First-principles data

- monoclinic HfO2 (#14), Si_{Hf}-V_{O} associate, charge state -2, at the O site coordinated by 3 Hf at 2.04–2.14 Å: r2SCAN meta-GGA Bader charge on a single O atom at 2.0 Å from the defect centre -1.47 e, Bader charge on a single O atom at 2.2 Å from the defect centre -1.47 e, Bader charge on a single Hf atom at 2.4 Å from the defect centre 2.34 e, Bader charge on a single Hf atom at 2.6 Å from the defect centre 2.42 e, average partial charge from Bader analysis of 3 oxygen atoms 2.9 Å away from the defect center -1.29 e, average partial charge from Bader analysis of 2 oxygen atoms 3.0 Å away from the defect center -1.34 e
- dehydrated amorphous SiO2 with strained, exposed Si sites and 1.4 free OH/nm², O atom (bonded to H and O, and to Si of the surface; donating an H bond to O) of intact adsorbed H2O2, coverage 0.69 × 10¹⁴ cm⁻²: r2SCAN on r2SCAN+rVV10 geometries (remark: one small patch, and a learned potential made the glass; the surface is metastable, as it has a lower form) Q_Bader of O (ground state) -0.89 e
- alpha-Al2O3, O_{i} center, charge -2, atom: O with 4 Al at 1.86 to 1.94 Å and 3 O at 2.15 to 2.28 Å, part of the defect: r2SCAN meta-GGA QTAIM atomic charge of O in the ground state -1.66 e, change in O Bader charge relative to the perfect crystal 0.01 e